{"formula": "LiZn(CO3)(OH)", "sg": "#31", "case": "Li_i center, growth conditions giving the lowest defect formation energy", "xc": "r²SCAN with HSE06 band edges", "remark": "further charges may be stable", "defect formation enthalpy with the Fermi energy at midgap [eV]": 1.46}
{"formula": "Cd5TeS4", "sg": "#119", "case": "Cr_Cd center, on the 2a site, fractional coordinates 0, 0, 0", "xc": "hybrid DFT (HSE06)", "E(+/0) - E_VBM [eV]": 0.09, "E_CBM - E(+/0) [eV]": 1.29}
{"formula": "Zr2Pd3Cu", "sg": "P4mm", "case": "(100) surface, ending in ZrPd2 over ZrPdCu", "xc": "DFT (r2SCAN)", "work function Φ [eV]": 3.98}
{"formula": "B2 SmTl(110)", "case": "top layer SmTl, then SmTl", "xc": "DFT (r2SCAN)", "isotropic part of the surface stress tensor (positive for tension) [N/m]": 1.6}
{"formula": "Na2TeO3(011)", "sg": "#14", "case": "top layer O, then Te", "xc": "DFT (r2SCAN)", "surface energy σ [J/m2]": 0.24}
{"formula": "BaZr(BO3)2", "sg": "R-3", "case": "N on O's site, in the growth that favours it most", "xc": "r²SCAN with HSE06 band edges", "defect formation energy at the valence band maximum (q = +1) [eV]": 1.42, "defect formation energy at the valence band maximum (q = 0) [eV]": 2.58, "defect formation energy at the valence band maximum (q = -1) [eV]": 5.04}
{"formula": "L12 FeNi3", "sg": "#221", "case": "dilute limit of Mn doping", "xc": "DFT (r2SCAN)", "remark": "it replaces Fe", "solution energy referenced to the solute chemical potential at saturation [eV]": -0.03, "volume change ΔV [Å³ per solute atom]": 1.4, "impurity magnetic moment [μ_B]": 3.6}
{"formula": "LaCo5", "sg": "Imma", "case": "(010) surface, ending in Co over 2 Co", "xc": "DFT (r2SCAN)", "work function Φ [eV]": 4.82}
{"formula": "zinc blende GaN", "case": "H_i center, growth conditions giving the lowest defect formation energy", "xc": "r²SCAN with HSE06 band edges", "defect formation enthalpy with the Fermi energy at midgap [eV]": 1.79}
{"formula": "Hf3SiO8(112)", "sg": "#121", "case": "top layer O, then O and 2 O, from the bulk band edges", "xc": "hybrid DFT (HSE06)", "ionization potential [eV]": 8.17}
{"formula": "FeCoAl(10-10)", "sg": "#156", "case": "top layer half a plane of FeAl, then FeCo", "xc": "DFT (r2SCAN)", "work function Φ [eV]": 4.53}
{"formula": "Ag3P11", "sg": "#8", "case": "Si_P center, 4b lattice site, (x, y, z) = (0.33, 0.28, 0.27), growth limit where this defect forms most easily", "xc": "r²SCAN with HSE06 band edges", "defect formation enthalpy with the Fermi energy at midgap [eV]": 0.49}